Simulation summary

Q: What does CCSD(T)//ωB97X-D3(BJ) give for the gas-phase dissociative ionization e⁻ + CuCp(PH3) → Cu(PH3) + Cp⁺ + 2 e⁻ (remark: not checked against measurements)?
A: The thermochemical threshold energy at 0 K is 12.44 eV.

Task: estimate the HSE06 on r2SCAN geometries result for an O atom (bonded to 4 In; 3.83 Å from the defect) at interstitial H (charge +1; as a hydroxyl; nearest metals In at 2.6 Å, In at 2.6 Å, In at 2.6 Å, In at 2.8 Å and Zn at 2.8 Å) in amorphous ternary oxide containing indium and zinc in a mole ratio of 5 to 1 (remark: such values missed their lab check; a learned potential made the glass; includes a lasting rearrangement of the glass).
Answer: quadrupole coupling C_Q of ¹⁷O 1.39 MHz

Q: What does LAK with a full core hole on r2SCAN geometries give for an O atom (neighbours In at 2.12 Å (which has 5 O), In at 2.22 Å (6 O), In at 2.26 Å (6 O), In at 2.26 Å (6 O); 2.33 Å from the defect) at an O vacancy (charge +2; the missing O was bonded to 2 In and 1 Ga; nearest metals Ga at 2.3 Å, In at 2.5 Å, In at 2.5 Å, Ga at 2.6 Å and In at 2.9 Å) in amorphous ternary oxide containing indium and gallium in a mole ratio of 3 to 1 (remark: such values missed their lab check; a learned potential made the glass)?
A: The shift of the onset of the O K-edge absorption (relative to the same atom without the defect) is -0.07 eV and the shift of the centroid of the O K-edge absorption (relative to the same atom without the defect) is -0.30 eV.

Task: estimate the r2SCAN result for an O atom (bonded to 3 In at 2.05 to 2.13 Å) in amorphous ternary oxide containing indium and gallium in a mole ratio of 1 to 1 (quenched, defect-free, sample ID 7) (remark: such values missed their lab check; a learned potential made the glass).
Answer: quadrupole coupling C_Q of ¹⁷O 5.04 MHz and field-gradient asymmetry η 0.55

Task: estimate the HSE06 result for a F–H defect pair (F_O–Hᵢ) in zircon (ZrSiO₄) (charge -1, spin 1/2, about C1 symmetry, nucleus: H with 1 Si at 1.46 Å, part of the defect, 2.7 Å from the atom with the most spin).
Answer: isotropic ¹H hyperfine coupling a -8.11 MHz, axial ¹H hyperfine coupling b (A∥ = a + 2b) 6.25 MHz, net spin on the atom (in its Voronoi cell) 0.048 electrons, net s spin on the atom (in its PAW sphere) -0.002 electrons and net p spin on the atom (in its PAW sphere) 0.001 electrons

Q: What does HISS give for a regular bond between Al and O near the interface of amorphous Al₂O₃ on monolayer MoS₂ (2.1 Å into the amorphous Al2O3 from interface 1, total charge 0, reaction: among the atoms of Al-O + HF, a step that breaks Al-O, Al-O, Al-O and O-H and forms Al-O, Al-O and O-H) (remark: one path at one site in one model; may include a change elsewhere in the stack; not checked against measurements)?
A: The energy of the initial state relative to the neutral site alone and HF in the gas is 0.12 eV and the energy of the final state relative to the neutral site alone and HF in the gas is -0.24 eV.

Q: What does r2SCAN + transition-state theory with a kT/h prefactor give for a Si dangling bond back-bonded to three Si atoms near the Al₂O₃/Si(001) interface (0.5 Å into the Si from interface 2, the lower (001) face of Si against Al2O3, total charge -1, reaction: Si-H + H in a bond of the channel → bare Si + H2) (remark: one path at one site in one model; the bonds that change differ from those named; the same calculation in HSE06 missed its lab check)?
A: The log10 of the zero-point-corrected forward rate per second (at 125 °C) is 1.4, the log10 of the zero-point-corrected forward rate per second (at 400 °C) is 6.3, the log10 of the zero-point-corrected reverse rate per second (at 125 °C) is 0.7 and the log10 of the zero-point-corrected reverse rate per second (at 400 °C) is 5.9.

Task: estimate the DD-PBE0 on HSE06 geometries result for In on Hf's site next to interstitial Cu in monoclinic HfO2 [P21/c] (charge -1, spin 1/2, about C1 symmetry, nucleus: Hf with 7 O at 2.08 to 2.30 Å and 1 Cu at 2.58 Å, 2.58 Å from the atom with the most spin) (remark: this charge is never the stable one).
Answer: net spin on the atom (in its Voronoi cell) 0.165 electrons

Q: What does r2SCAN give for an O atom (bonded to 2 In and 2 Ga; 3.48 Å from the defect) at interstitial H (charge -1; as a hydroxyl; nearest metals In at 2.5 Å, In at 2.6 Å, In at 2.7 Å, Ga at 2.8 Å and Ga at 3.1 Å) in amorphous ternary oxide containing indium and gallium in a mole ratio of 2 to 1 (remark: not checked against measurements; a learned potential made the glass; metals trap two of the electrons, and in HSE06 such forms are almost never as stable as charge +1; includes a lasting rearrangement of the glass; without the cell's charged background, about 0.2 eV higher per unit of positive charge; with the core hole its sign may differ)?
A: The initial-state O 1s binding-energy shift (relative to its element's mean in the defect-free film) is 0.22 eV and the initial-state O 1s binding-energy shift (relative to the same atom without the defect) is 0.13 eV.

Q: What does r2SCAN on r2SCAN+rVV10 geometries give for an m-ZrO₂ (001) slab in vacuum (P21/c, 6 cation layers) (bare 2×1 supercell of 54 Å² with 1 Y substituting for Zr and 1 interstitial H, dopants at mid-film) (remark: not checked against measurements)?
A: The solution energy (taking up bixbyite Y2O3 and H2O and giving off monoclinic ZrO2) is 0.020 eV per Y and the magnitude of the change on doping in the vacuum-level step is 0.04 eV.

Task: estimate the r2SCAN on r2SCAN+rVV10 geometries result for a surface O atom (bonded to 3 Y, and to Si of the adsorbate; 0.2 Å above the adsorbate-free surface's top heavy atom) beside reacted SiMe3Cl (split into C3H9Si (on O and Y) and Cl (on Y)) on bare bixbyite Y2O3(111) (coverage 0.52 per nm²) (remark: other products may be lower).
Answer: Bader charge of O (ground state) -1.59 e and Bader charge of O (with the core hole, counting its charge) -0.92 e

Q: What does r2SCAN give for Cd diffusion via vacancies in TiSi₂ (titanium disilicide) [Cmcm] (on the Si site, paired with a V_Si, axes a < c < b) (remark: not checked against measurements; activation energies built on it missed their lab check)?
A: The migration barrier (along [100]) is 0.73 eV, the upper bound on the migration barrier (within the (010) plane) is 0.77 eV, the upper bound on the migration barrier (in all three dimensions) is 2.16 eV and the top of the highest hop in which the guest moves (above the lowest guest-vacancy pair) is 0.34 eV.

Q: What does r2SCAN give for substitutional Pd on the Ga site in GaP (gallium phosphide) (M_tot = 3 μ_B at q = 0, M_tot = 2 μ_B at q = -1) (remark: the spin is unsure; such barriers missed their lab check, and real ones can be far lower)?
A: The Marcus capture barrier (electron capture at charge 0) is 1.69 eV and the Marcus capture barrier (hole capture at charge -1) is 0.31 eV.

Q: What does r2SCAN give for an O atom (bonded to 3 In; 3.99 Å from the defect) at an O vacancy holding one H (charge +1; as H on metal; the missing O was bonded to 4 In; nearest metals In at 2.0 Å, In at 2.1 Å, In at 2.2 Å, In at 2.9 Å and In at 3.5 Å) in amorphous In2O3 (remark: not checked against measurements; a learned potential made the glass; without the cell's charged background, about 0.2 eV higher per unit of positive charge; with the core hole its sign may differ)?
A: The initial-state O 1s binding-energy shift (relative to its element's mean in the defect-free film) is -0.05 eV and the initial-state O 1s binding-energy shift (relative to the same atom without the defect) is -0.06 eV.

Task: estimate the HSE06 on r2SCAN geometries result for a PKA on the Al sublattice of AlN (aluminum nitride) [P6₃mc] (WZ, 4 bonds to N, 192-atom cell, 0 K, knock-on ≈3° off [0001], 3° from head-on with a bonded atom, impact parameter b = 0.1 Å to N 1.9 Å ahead, E_PKA = 106 eV, single run) (remark: not checked against measurements).
Answer: energy stored in the relaxed damage 18.31 eV

Task: estimate the optB88-vdW on rev-vdW-DF2 geometries result for an ordered monolayer of the alcohol C12H26O (R-OH → RO* + ½ H2, R = dodecyl) on clean Ta(110) (areal density 4.35 nm⁻², 1-molecule supercell) (remark: not checked against measurements).
Answer: reaction energy per molecule (from the uncoated surface and the gas, negative if favourable) -3.54 eV

Q: What does rev-vdW-DF2 give for splitting of chemisorbed MoOI into adsorbed MoI and an oxygen adatom on Si-terminated Mo₅Si₃(110) (remark: this method puts whole depositions too far uphill)?
A: The reaction energy (each species adsorbed separately) is -0.08 eV.

Q: What does r2SCAN+rVV10 give for one Ne atom in Al₂SiO₅ with an amorphous structure (at one cell's bottleneck, in a ring of 3 Al, 3 Si and 6 O atoms, centred 1.65 Å from the nearest atom of the undisturbed glass, closest contact Ne to O 2.29 Å, at the transition state) (remark: a learned potential made the glass; bonds of the glass change)?
A: The Bader charge of Ne is -0.04 e, the largest displacement of an atom of the glass is 0.82 Å, the strain energy of the glass is 0.41 eV and the strain energy that stays once the gas is removed is 0.17 eV.

Q: What does PBEsol ΔSCF on r2SCAN+rVV10 geometries give for a C atom (in C2H6Al; bonded to 3 H and Al) of the adsorbed product of the step AlMe3 → AlMe2* + Me* on clean Cu(110) (adsorbate coverage of 0.93 per nm²) (remark: its lab check passed, but had no case like this; the product may have lower forms)?
A: The core-level C 1s binding energy (from the Fermi level, calibrated to one measured line) is 283.43 eV.

Q: What does DD-r2SCAN give for a complex of substitutional vanadium on the Si site and an interstitial F atom in 4H-silicon carbide [P6₃mc] (lowest-energy configuration for each charge state) (remark: not checked against measurements)?
A: The lowest principal value of the elastic dipole (positive if it expands the crystal) (charge -1, Fermi level at the valence band top) is 15.3 eV, the middle principal value of the elastic dipole (positive if it expands the crystal) (charge -1, Fermi level at the valence band top) is 18.7 eV and the highest principal value of the elastic dipole (positive if it expands the crystal) (charge -1, Fermi level at the valence band top) is 20.6 eV.

Task: estimate the ωB97M-V/SMD//B3LYP-D4 result for the intermediate in the aqueous cleavage of the Si-N bond of SiCl(OH)2-NHSiH3 (a cluster model of nitride with leftover Cl) by H3PO4 with H3O⁺ (3 further explicit waters, etchant at 1 mol/L, its parts already together, associative path; at this point: adduct).
Answer: Si-N Wiberg bond order (bond to the leaving group) 0.47, intrinsic atomic orbital charge on the central Si 1.77 e and intrinsic atomic orbital charge on the leaving N -0.94 e

Q: What does r2SCAN give for an O atom (bonded to 1 Ga and 2 Zn; 2.41 Å from the defect) at an O vacancy with one H 2.4 Å away (charge -1; as H on metal; the missing O was bonded to 1 Ga and 2 Zn; the metals nearest to the vacant site are Ga at 1.4 Å, Zn at 1.6 Å, Zn at 1.7 Å, Ga at 3.3 Å and Ga at 3.4 Å) in amorphous Ga-Zn oxide (Ga:Zn = 1:1) (remark: not checked against measurements; a learned potential made the glass; metals trap two of the electrons; without the cell's charged background, about 0.2 eV higher per unit of positive charge; with the core hole its sign may differ)?
A: The initial-state O 1s binding-energy shift (relative to its element's mean in the defect-free film) is -0.41 eV and the initial-state O 1s binding-energy shift (relative to the same atom without the defect) is -0.39 eV.

Task: estimate the r2SCAN result for antipolar orthorhombic (Pbca) Hf0.5Zr0.5O2 with Sr on 6.25% of the cation sites and W on 6.25% of the cation sites (stress-free, one quasi-random Hf14Zr14Sr2W2O64 cell) (remark: not checked against measurements).
Answer: shortest edge of the pseudocubic cell 5.057 Å, middle edge of the pseudocubic cell 5.112 Å and longest edge of the pseudocubic cell 5.257 Å

Q: What does r2SCAN-D4//ωB97X-D3(BJ) give for the Mo(C₂H₅)Cl₃···Al(C₂H₅)₂Cl product complex formed by gas-phase ligand exchange between MoCl₄ and Al(C₂H₅)₃ (in the S = 1 spin state) (remark: not checked against measurements)?
A: The enthalpy at 298 K relative to the separated reactants is -171.6 kJ/mol.

Q: What does binary-encounter-Bethe (BEB) theory on G0W0 levels//ωB97X-D3(BJ) give for gaseous Cr(CO)4(CNMe) (name: tetracarbonyl(methyl isocyanide)chromium) (remark: not checked against measurements)?
A: The total electron-impact ionization cross section at 50 eV is 21.5 Å², the total electron-impact ionization cross section at 70 eV is 23.6 Å², the total electron-impact ionization cross section at 100 eV is 23.9 Å², the total electron-impact ionization cross section at 200 eV is 20.2 Å², the total electron-impact ionization cross section at 500 eV is 12.5 Å² and the total electron-impact ionization cross section at 1000 eV is 7.75 Å².

Task: estimate the harmonic transition-state theory on r2SCAN+rVV10//rev-vdW-DF2 result for the reaction Si2H6* → 2 SiH3* on Co/Si-terminated CoSi(100) precovered with 1.3 iPr-amd per nm² (1.56 nm² cell, iPr-amd: N,N'-diisopropylacetamidinate) (remark: the same calculation in rev-vdW-DF2 missed its lab check on clean surfaces' barriers; it may split as it lands; the barrier may be too high, as the path starts above the reactants' lowest state; the slab's lower magnetic state isn't used).
Answer: log10 of the forward rate constant in s⁻¹ (200 °C) -0.2, log10 of the forward rate constant in s⁻¹ (300 °C) 2.1 and log10 of the forward rate constant in s⁻¹ (400 °C) 3.7

Task: estimate the HSE06 on r2SCAN geometries result for a Ga atom (bonded to 4 O; 2.81 Å from the defect) at an O vacancy holding two H (charge +2; as one H on metal and a hydroxyl; the missing O was bonded to 3 Ga; nearest metals Ga at 1.5 Å, Zn at 2.9 Å, Ga at 3.0 Å, Ga at 3.0 Å and Ga at 3.0 Å) in amorphous In-Ga-Zn oxide (In:Ga:Zn = 1:4:1) (remark: such values missed their lab check; a learned potential made the glass; includes a lasting rearrangement of the glass).
Answer: quadrupole coupling C_Q of ⁷¹Ga 17.6 MHz

Task: estimate the RPBE//r2SCAN+rVV10 result for the removal of one surface atom as NH3(g) on GaN(0001) with every outermost Ga singly capped (OH:H₂O = 3:1), after adsorptive uptake of 7.6 HF nm⁻² (1.05 nm² slab cell) (remark: not checked against measurements; a rebuilt layer, which a real surface needn't reach; an upper bound; the polar slab has an unscreened field; the starting surface has a lower form).
Answer: removal energy (at the easiest site found, with any ligands taken from the surface) 1.02 eV

Task: estimate the rev-vdW-DF2 result for an adsorbed Cl atom on the Al-terminated Al₃Ti(110) surface precovered with 5.7 Al(CH₃)/nm² (slab cell with a surface area of 1.4 nm²) (remark: an adsorbed state may be short-lived; the layer has a lower arrangement that the search missed; the search may have missed a lower arrangement of the layer).
Answer: shortest bond from adsorbate Cl to surface Al 2.38 Å

Task: estimate the r2SCAN result for an O atom (bonded to 4 Zn; 3.20 Å from the defect) at interstitial H (charge +1; as a hydroxyl; nearest metals Zn at 2.3 Å, Zn at 2.4 Å, Zn at 2.8 Å, Zn at 2.9 Å and In at 2.9 Å) in amorphous In-Ga-Zn oxide (In:Ga:Zn = 1:3:6) (remark: not checked against measurements; a learned potential made the glass; without the cell's charged background, about 0.2 eV higher per unit of positive charge; with the core hole its sign may differ).
Answer: initial-state O 1s binding-energy shift (relative to its element's mean in the defect-free film) 0.18 eV and initial-state O 1s binding-energy shift (relative to the same atom without the defect) 0.07 eV

Task: estimate the r2SCAN with HSE06 band edges result for S on O's site in cubic La2O3 [Ia-3] (in the growth that favours it most, with chemical potentials relative to the elements of -5.02 eV for S and -6.12 eV for O) (remark: not checked against measurements).
Answer: formation energy with Fermi level at valence band top (charge +3) -1.92 eV, formation energy with Fermi level at valence band top (charge +2) -1.50 eV, formation energy with Fermi level at valence band top (charge +1) 0.62 eV, formation energy with Fermi level at valence band top (charge 0) 1.91 eV, formation energy with Fermi level at valence band top (charge -1) 6.37 eV and formation energy with Fermi level in mid gap 1.91 eV

Task: estimate the r2SCAN+rVV10 result for antipolar orthorhombic (Pbca) ZrO2 with Gd on 12.5% of the cation sites and compensating vacancies on 3.12% of the O sites (clamped to the polar phase's (111) plane at 0% biaxial strain, in its own lowest orientation, one quasi-random Zr28Gd4O62 cell).
Answer: effective coordination number of Gd 6.8, mean bond length of Gd 2.321 Å, effective coordination number of Zr 6.6, mean bond length of Zr 2.142 Å, effective coordination number of O 3.4 and mean bond length of O 2.154 Å